Computed values

Task: estimate the rev-vdW-DF2 result for W-site Ga in free-standing 2H-WSe2 single layer (remark: not checked against measurements).
Answer: formation energy when neutral (from solid Ga and bcc W) 3.71 eV

Q: What does HSE06 hybrid DFT give for V_Mo point defect in a suspended 2H-MoS2 monolayer (remark: not checked against measurements)?
A: The formation enthalpy of the neutral defect with respect to bcc Mo is 8.03 eV, the formation energy at q = 0 under molybdenum-rich conditions is 8.03 eV and the formation energy at q = 0 under sulfur-rich conditions is 5.11 eV.

Task: estimate the rev-vdW-DF2 result for S-site Fe in free-standing 2H-WS2 single layer (remark: a lower bound, as the guest's own compounds aren't counted; not checked against measurements).
Answer: E^f(q = 0) at the W-rich limit, Fe chemical potential set by bulk bcc Fe 3.05 eV and E^f(q = 0) at the S-rich limit, Fe chemical potential set by bulk bcc Fe 4.30 eV